DFT results

At the RPBE level, S atom adsorbed on the clean Rh(111) surface (coverage 1.01 per nm²) shows a shortest bond from adsorbate S to surface Rh of 2.26 Å.